GGA-PBE gives MoOS in F-43m (shear strain of +3.6% between the [001] and [110] directions) a largest local spin magnetic moment μ_spin of 1.765 μ_B, an E_strain of 0.645 meV/atom and a τ of 0.388 GPa.
PBE+U predicts that GdAgMnO4 in P4/nmm has a largest local spin magnetic moment μ_spin of 6.850 μ_B.